Task: estimate the r2SCAN result for triclinic Rb$_{2}$Al$_{2}$O(PO$_{4}$)$_{2}$ in P$\bar{1}$.
Answer: hole eff. mass (8° from [1$\bar{1}$0]) 6.8 mₑ, hole eff. mass (23° from [11$\bar{1}$]) 8.8 mₑ and hole effective mass at 19° from the normal to the ab plane 23 mₑ

Q: What does r2SCAN give for tetragonal MgRu$_{2}$Si$_{2}$ in I4/mmm?
A: The ρλ product along the least favorable axis is 51.6 ×10⁻¹⁶ Ω m².